crystal, symmetry, case, theory, remark, result, measured
MgAg₂TeSe₄, Imma, "(110) slab, 13.9-Å-thick slab", optB86b-vdW, doubtful: it includes the strain energy of another functional's geometry, surface energy γ 0.5 J m-2, -
Ba₃Sr₃Ca, P6₃/m, "(0001) slab, 13.7-Å-thick slab", r2SCAN, -, work function 2.6 eV, -
AuAg8, I4/mmm, "(100) surface, 17.2 Å film", vdW-DF, -, work function 4.1 eV, -
Ge₂Si₅, C2/m, "(100) slab, 15.7 Å slab, dangling bonds saturated with H", LDA, -, valence band maximum below the vacuum level 4.7 eV, -
UMoB4, Cmmm, "Hf substituting for U, 1 in 4", r2SCAN, doubtful, total spin moment ms of the cell 4.199 μB, -
CaFeGaO4, Cmcm, -, DSH, -, theoretical largest eigenvalue gap in the neighborhood of the Fermi level 5.508 eV; theoretical energy separation between the highest filled and lowest empty states 5.508 eV; maximum atom-resolved spin moment 4.223 μB, -
GdY3Sc4O12, Pm, -, r2SCAN, doubtful, average electron effective mass 3.18 m0, -
Ga₂AlP₃, Cc, "neutral Al-site vacancy, 48-atom supercell, referenced to the pure elements", WC, doubtful: it includes the strain energy of another functional's geometry, formation energy 4.8 eV, -
Fe₈Co₂Si, C2/m, -, LDA, doubtful: it includes the strain energy of another functional's geometry, ΔHf 0.0 eV per atom, -
AgAl3, Pmmn, "(100) surface, 4.4 Å film", vdW-DF-cx, doubtful: it includes the strain energy of another functional's geometry, surface energy γ 1.3 J m-2, -
Ag₂Al, Cm, "(010) slab, 4.4-Å-thick slab", PBEsol, -, surface energy γ 1.3 J m-2, -
Pb₃SnO₆, R3̄, "substitutional In impurity at the Pb site (site 1 of 2), 8.33% In doping", r2SCAN+rVV10, "doubtful: the moment doesn't fit the electron count, so bands are partly filled on this k-mesh", total spin moment ms of the cell 0.880 μB; maximum atom-resolved spin moment 0.042 μB, -
Ga₈P₃As₂Sb₃, P3m1, "substitutional Ge impurity at the Ga site (next to 1 P and 3 Sb), 1/24 substitution", HSE06, -, substitution energy E_sub 1.3 eV, -
MnCo5Ni4, Pmmm, -, r2SCAN, doubtful, B0 195 GPa, -
FeZrBr₆, C2/m, "substitutional Te impurity at the Br site (site 2 of 2), 1/24 substitution", HSE06, doubtful: it includes the strain energy of another functional's geometry, substitution energy E_sub 2.4 eV, -
Zn2In3AlO8, R-3m, "Pb substituting for In, 1 in 6", N12, doubtful, total spin moment ms of the cell 0.001 μB; maximum atom-resolved spin moment 0.000 μB, -
In₄P₃Sb, R3m, "(112̄0) slab, 6.4-Å-thick slab", SCAN+rVV10, -, theoretical minimum direct band gap 0.825 eV, -
rhombohedral perovskite LaCuO₃, -, "substitutional Zr impurity at the Cu site, 1/8 substitution", PBEsol, -, density of states within about 0.4 eV of the Fermi energy 0.266 states/eV per atom, -
MgSc₂Au₄Al, R3̄m, "substitutional Sn impurity at the Mg site, 1/4 substitution", r2SCAN, -, substitution energy E_sub 0.6 eV, -
Sc6Sb5Te, C2/m, "(010) surface, 6.2 Å film", PBEsol, -, density of states within about 0.2 eV of the Fermi energy 0.625 states/eV per atom, -
CsMnInCl₆, P312, "(112̄0) slab, 9.8-Å-thick slab", r2SCAN+rVV10, doubtful: it includes the strain energy of another functional's geometry, surface energy γ 0.3 J m-2, -
Mg₁₅Sb, P6̄m2, "substitutional Ag impurity at the Mg site (site 2 of 5), 1/45 substitution", HSE06, doubtful: it includes the strain energy of another functional's geometry, substitution energy E_sub -0.4 eV, -
Mg₂STe, R3m, "(112̄0) slab, 8.5-Å-thick slab", HISS+SOC, -, valence band maximum below the vacuum level 6.3 eV, -
SrLaRu₂Ge₂, P4mm, "substitutional Hf impurity at the La site, 1/4 substitution", HSE06, -, substitution energy E_sub 0.9 eV, -
MgAg₂GeTe₄, I4̄2m, "(100) slab, 6.3-Å-thick slab", HSE06, -, theoretical minimum direct band gap 2.205 eV, -
MgCd₂SSe₂, Cmc2₁, "(010) slab, 10.9-Å-thick slab", HSE06, -, E_vac − E_CBM 3.9 eV, -
Hf₄C₂SiGe, P6̄m2, "(112̄0) slab, 8.1-Å-thick slab", HSE03, -, density of states within about 0.2 eV of the Fermi energy 0.420 states/eV per atom, -
Zn2GeO4, R-3, -, DD-RSH-CAM+SOC, -, theoretical energy gap 6.2 eV, band gap = 4.6 eV (willemite)
Ta₂W₃Mo₂, C2/m, -, r2SCAN+D3(BJ)-ATM+SOC, -, density of states within about 0.4 eV of the Fermi energy 0.513 states/eV per atom, -
Ti₂AlN MAX phase, -, "substitutional H impurity at the N site, 1/8 substitution", PBEsol+DMFT, -, largest screened d-shell local moment in the paramagnetic phase 0.136 μB; maximum equal-time d-shell moment 1.599 μB, -
Mo₄Se₃Te₅, Pm, -, HSE06@PBE, -, theoretical largest eigenvalue gap in the neighborhood of the Fermi level 1.023 eV; theoretical energy separation between the highest filled and lowest empty states 1.023 eV, -
NbSe₂, P6̄m2, "substitutional La impurity at the Nb site (site 1 of 3), 1/12 substitution", HSE12s, -, density of states within about 0.4 eV of the Fermi energy 0.631 states/eV per atom, -